Q: What does ωB97M-V//ωB97X-D3(BJ) give for the gas-phase dissociative electron attachment e⁻ + SnH2(AsH3) → SnH(AsH3)⁻ + H (remark: not checked against measurements)?
A: The thermochemical threshold Eth(0 K) is 1.85 eV.

Q: What does rev-vdW-DF2//r2SCAN+rVV10 give for the reaction InCH3(g) → InCH3* (adsorption of a growth species) on clean AlN (10-10) (cell cross-section 1.23 nm² parallel to the surface) (remark: not checked against measurements)?
A: The reaction energy for adsorption (negative if exothermic) is -1.89 eV.

Q: What does ωB97M-V/SMD//B3LYP-D4 give for the H3PO4-mediated hydrolysis of the Si–Br bond on halogen-etched silicon in aqueous media (cluster model: Si(SiH3)3–Br) (3 added explicit waters, c(etchant) = 1 mol/L, direct no-adduct path instead of the lowest path located) (remark: this method missed its lab check)?
A: The free energy of activation ΔG_act (25 °C, max. rise from reactants or any prior minimum) is 50.8 kJ mol⁻¹.

Task: estimate the ωB97M-V//ωB97X-D3(BJ) result for gaseous HfI3 (name: hafnium triiodide).
Answer: change in cation energy upon geometry optimization from the neutral structure -0.09 eV

Task: estimate the PBEsol ΔSCF on r2SCAN geometries result for an O atom (bonded to 1 Al at 1.83 Å and 4 Mo at 2.21 to 2.54 Å; 1.2 Å outside the electrode's outer plane) in a stack of Mo(110)/amorphous Al2O3/Mo(110) with an excess of 6.2 O atoms nm⁻² (remark: atoms' shifts narrowly missed their lab check; one small model of the interface; the stack has a lower, rebuilt form; the shift's zero is unsure by a few tenths of an eV).
Answer: ΔBE(O 1s) vs. the mean in amorphous Al2O3 at 3–5.5 Å from the metal -0.84 eV, initial-state O 1s CLS relative to the average line 3 to 5.5 Å into the amorphous Al2O3 from the metal 0.81 eV and final-state part of the O 1s CLS (vs. a-Al2O3 mean, 3–5.5 Å from the metal) -1.65 eV

Task: estimate the r2SCAN with semicore states result for a Ga atom (bonded to 4 O at 1.79 to 1.88 Å) in non-crystalline Ga-Zn oxide of metal composition Ga:Zn = 2:1 (quenched sample no. 2, free of defects) (remark: such values missed their lab check; a learned potential made the glass).
Answer: gallium-71 quadrupolar coupling C_Q 20.8 MHz

Task: estimate the binary-encounter-Bethe (BEB) theory on Hartree-Fock orbitals with an ωB97M-V threshold result for gaseous GeMeF (name: fluoro(methyl)germanium) (remark: not checked against measurements).
Answer: maximum total ionisation cross section by electron impact 7.06 Å² and electron energy at the ionization cross section maximum 76 eV

Task: estimate the DFT-r2SCAN result for a Zn atom (bonded to 4 O; to 3 O without the defect; 3.46 Å from the defect) at interstitial H (charge +1; as a hydroxyl; nearest metals Zn at 2.5 Å, In at 2.5 Å, Zn at 2.8 Å, In at 2.8 Å and Zn at 2.8 Å) in amorphous oxide with a metal composition of In:Ga:Zn = 1:3:6 (remark: such values missed their lab check; a learned potential made the glass).
Answer: ⁶⁷Zn quadrupole coupling constant (C_Q) 29.0 MHz and EFG asymmetry parameter η 0.54

Task: estimate the DFT-r2SCAN result for an extra Mo atom in hydrogenated amorphous silicon nitride (SiN:H) with 20% H (mean over cells' lowest sites) (remark: not checked against measurements; the glass is a bond-switching model; the guest binds to a flaw of the glass in some cells).
Answer: transition level ε(3+/+) measured from the VBM 0.67 eV

Q: What does RPBE give for titanium nitride (TiN) (Fm-3m, cubic) (shear plane (110), shear direction [1-10], constant isotropic confining pressure 8 GPa, all other stresses relaxed, stress and strain zeroed after pressurization) (remark: past the first instability in r2SCAN)?
A: The true shear stress τ at γ = 14% is 27.8 GPa, the true shear stress τ at γ = 17.5% is 30.3 GPa, the true shear stress τ at γ = 21% is 30.9 GPa, the true shear stress τ at γ = 24.5% is 30.5 GPa and the true shear stress τ at γ = 28% is 29.2 GPa.

Task: estimate the DFT-r2SCAN result for the N_O defect in a-In-Ga-Zn-O with a cation ratio of In:Ga:Zn = 1:4:1 (O site, pre-defect bonds to Ga of 1.85/1.91/2.01 Å, EF = EC, vs. ½N2 and ½O2) (remark: a learned potential made the glass; not checked against measurements, and a related check on crystals missed; one site in one model).
Answer: defect formation energy E^f[X^q] for q = +1 4.68 eV and defect formation energy E^f[X^q] for q = -1 3.78 eV

Q: What does HSE06 ΔSCF on r2SCAN geometries give for an O atom (neighbours Zn at 1.95 Å (which has 4 O), Zn at 2.04 Å (5 O), Zn at 2.05 Å (4 O), Zn at 2.11 Å (4 O); 1.92 Å from the defect) at an O vacancy (charge +2; the missing O was bonded to 4 Zn; nearest metals Zn at 1.9 Å, Zn at 2.0 Å, Zn at 2.1 Å, Zn at 2.5 Å and Zn at 2.9 Å) in amorphous In-Zn oxide (In:Zn = 1:5) (remark: not checked against measurements; a learned potential made the glass; without the cell's charged background, about 0.2 eV higher per unit of positive charge)?
A: The ΔEB(O 1s) with respect to the pristine-film O average is 0.74 eV.

Task: estimate the r2SCAN+rVV10 on rescaled rev-vdW-DF2 geometries result for a layer of atomic N on the Al-terminated θ-CuAl2(001) surface (9.6 N atoms/nm²) (remark: the same calculation in rev-vdW-DF2 missed its lab check on pure metals; the layer reconstructs the surface, and other reconstructions may be lower; metastable, as a structure with another adatom moved lies lower).
Answer: mean adsorption energy per N atom (N taken from gaseous NH3 minus 3/2 H2, negative if exothermic) -0.68 eV

Q: What does RPBE//rev-vdW-DF2 give for an adlayer of CO on Al-terminated γ-TiAl(110) (1.37 nm² cell) (remark: not checked against measurements)?
A: The mean adsorption energy per adsorbate at 10.2 per nm² (negative values mean binding) is -0.62 eV, the mean adsorption energy per adsorbate at 13.1 per nm² (negative values mean binding) is -0.44 eV, the mean adsorption energy per adsorbate at 16.1 per nm² (negative values mean binding) is -0.26 eV and the mean adsorption energy per adsorbate at 17.5 per nm² (negative values mean binding) is -0.19 eV.

Q: What does r2SCAN+rVV10 give for the band of the symmetric N-C stretch of CH3 bonded to N (mixed with the rock of CH3 bonded to N; one mode per cell) at the reacting site after the step O-H* + SiMe3(NMe2) → O-SiMe2(NMe2)* + CH4 on amorphous SiO2 with 4.1 OH per nm² (1.5 nm² cell) (remark: one small patch, and a learned potential made the glass; the product may have lower forms)?
A: The mean bond length ⟨r⟩ of the stretching bonds is 1.473 Å.

Q: What does transition-state theory on HSE06-D3(BJ)//r2SCAN+rVV10 give for the reaction [CHO2]* + MoO2Cl2 → Cl* + [CHO2]MoO2Cl* at a full inhibitor layer of HCOOH (bound by HCOOH + OH* → CHO2* + H2O; 4.5 per nm²), less one molecule per cell, on amorphous Al2O3 with 7.2×10¹⁴ OH/cm² (10 Pa gas pressure, 1.11 nm² cell) (remark: not checked against measurements; one patch of a glass that a learned potential made; other bonds change too; the slab has a lower form; with estimated vibrations)?
A: The log10 of the rate constant from the adsorbed state in s⁻¹ at 400 °C is 5.9.

Task: estimate the HSE06 (partly with r2SCAN force constants) + T-matrix and Boltzmann transport result for Zn substituting for Ga (ZnGa) in zinc blende gallium antimonide (q = -1, without phonon-carrier scattering) (remark: the same calculation in r2SCAN missed its lab check on dopants that give free carriers; the defect's scattering is probably a little low).
Answer: defect density threshold for 10% suppression of κph at T = 300 K 8.2e+19 per cm³

Task: estimate the LAK result for O interstitial in a stack of monoclinic HfO2(001) between two Ti3AlC(001) electrodes (1.9 Å from the outermost atomic plane of the electrode at interface 1, 7.5×10¹³ cm⁻²) (remark: one site in one model; not checked against measurements).
Answer: ΔEf at the gate-electrode Fermi level, O2 molecules as reference -5.55 eV

Q: What does r2SCAN+rVV10//rev-vdW-DF2 give for SiHCH3* -> SiCH3* + H* on PtSi(011) with Si termination, in the b < a < c setting (remark: the same calculation in rev-vdW-DF2 missed its lab check)?
A: The barrier height from the adsorbed reactant to the transition state is 0.46 eV.

Task: estimate the HSE06-D3//r2SCAN+rVV10 result for SiCl4/monolayer MoS2, freestanding (associative (non-dissociative) adsorption at 0.72 nm⁻²) (remark: not checked against measurements).
Answer: binding energy to the surface (negative if bound) -0.62 eV

Task: estimate the r2SCAN+rVV10//rev-vdW-DF2 result for the reaction cyclo[CH2CH2CH2CH2CH2CH]* → cyclo[CH2CH2CH2CH2CHCH]* + H* on Si-terminated C49-TiSi2(021) (axes a < c < b) (remark: the same calculation in rev-vdW-DF2 missed its lab check).
Answer: barrier height from the adsorbed reactant to the transition state 1.45 eV

Q: What does DD-PBE0 give for O-site vacancy in a low-density amorphous InGaZnO4 model (4.75 g/cm³) (mean across sites) (remark: a learned potential made the glass; not checked against measurements)?
A: The minimum single-hop barrier for vacancy migration, q = +2 is 0.70 eV.

Q: What does DFT-r2SCAN give for an O atom (bonded to 3 In and 1 Ga; 3.74 Å from the defect) at an O vacancy holding one H (charge -1; as H on metal; the missing O was bonded to 2 In and 2 Zn; nearest metals Zn at 1.8 Å, Zn at 1.9 Å, In at 2.1 Å, In at 2.5 Å and Zn at 3.6 Å) in amorphous In-Ga-Zn oxide (In:Ga:Zn = 4:2:3) (remark: such values missed their lab check; a learned potential made the glass; it may ionize in a larger cell; metals trap two of the electrons, and in HSE06 such forms are almost never as stable as charge +1)?
A: The C_Q (e²qQ/h) of ¹⁷O is 1.81 MHz and the EFG asymmetry parameter η is 0.66.

Q: What does CCSD(T) with measured sublimation enthalpies give for the reaction 2/3 Al(CH3)3(g) + MoO2Br2(g) → Mo(s) + 2/3 AlBr3(g) + 2 CO(g) + 3 H2(g)?
A: The enthalpy change of the reaction at 298 K is 0.51 eV.

Task: estimate the rev-vdW-DF2 result for the reaction Ir(C2H4)2(Cp)* → Ir(cyclo[CCHCHCHCH])(C2H4)2* + H* on Al/Ir-terminated IrAl(110) (remark: this method missed its lab check).
Answer: barrier height from the adsorbed reactant to the transition state 0.09 eV and transition-state energy referenced to the vapor-phase reactant -0.57 eV

Task: estimate the HSE06 on r2SCAN geometries result for an O atom (bonded to 2 In and 2 Zn; 3.98 Å from the defect) at an O vacancy holding two H (charge +2; as one H on metal and a hydroxyl; the missing O was bonded to 2 In and 2 Zn; nearest metals In at 2.0 Å, Zn at 2.1 Å, In at 2.7 Å, Zn at 3.3 Å and Zn at 3.4 Å) in non-crystalline In-Zn oxide of metal composition In:Zn = 2:1 (remark: such values missed their lab check; a learned potential made the glass).
Answer: C_Q (e²qQ/h) of ¹⁷O 1.97 MHz

Q: What does rev-vdW-DF2 give for the reaction CH3C* + O* → CH2C* + OH* on W(110)?
A: The C-H bond length in the transition state (breaking bond) is 1.56 Å, the H-O separation at the saddle point for the nascent bond is 1.22 Å, the abs(ν_imag) at the TS, rigid slab is 1338 1/cm, the net Bader charge on the adsorbate in the activated complex is -1.83 e and the ZPE(TS) − ZPE(reactant state) is -0.14 eV.

Q: What does ωB97X-D3(BJ) give for the transition state of the gas-phase protolysis Pt(MeCp)(CH3)3 + HCOOH → Pt(HCOO)(CH3)3 + MeCpH (singlet path; MeCpH: 1-methylcyclopentadiene)?
A: The Pt-C distance (breaking bond) is 2.38 Å, the bond order (Mayer) of the Pt–C bond undergoing cleavage is 0.69, the H-O distance (breaking bond) is 1.23 Å, the bond order (Mayer) of the H–O bond undergoing cleavage is 0.44, the Pt-O distance (forming bond) is 2.20 Å and the Mayer bond order of the incipient Pt···O bond is 0.33.

Q: What does ωB97M-V//ωB97X-D3(BJ) give for the gas-phase dissociative ionization e⁻ + SiCl2(OtBu) → SiCl2 + OtBu⁺ (rearranged) + 2 e⁻ (remark: not checked against measurements)?
A: The thermochemical threshold Eth(0 K) is 8.78 eV.

Q: What does LAK on r2SCAN geometries give for an O atom (bonded to 3 In; 3.20 Å from the defect) at an O vacancy (charge 0; the missing O was bonded to 4 In; nearest metals In at 2.1 Å, In at 2.2 Å, In at 2.6 Å, In at 2.7 Å and Zn at 3.3 Å) in non-crystalline In-Zn oxide of metal composition In:Zn = 5:1 (remark: such values missed their lab check; a learned potential made the glass; the structure isn't a minimum in HSE06)?
A: The C_Q (e²qQ/h) of ¹⁷O is 5.39 MHz.

Task: estimate the DFT-HSE06 result for oxygen interstitial near the interface between orthorhombic HfO2(100) and amorphous SiO2 (amorphous SiO2 layer, 6.2 Å away from interface 2, bonded to 2 silicon atom(s) when the charge is 0 and 2 when it is -2) (remark: one site in one model; a metastable level; the defect moves or rebonds away from this site; its depth differs with its charge; this method missed its lab check; includes rebonding).
Answer: mass-weighted atomic displacement on charge capture or emission, ΔQ (0/-1) 25.7 amu^½ Å

Task: estimate the r2SCAN + Boltzmann transport with a constant mean free path result for Ni2ZnGe (Fm-3m, cubic) (after r2SCAN structural relaxation) (remark: this method missed its lab check).
Answer: single-band carrier concentration at 295 K from the absolute value of the mean RH 12.5 ×10²² cm⁻³ and Hall-effect mobility at 295 K per nm of carrier mean free path 0.698 cm² V⁻¹ s⁻¹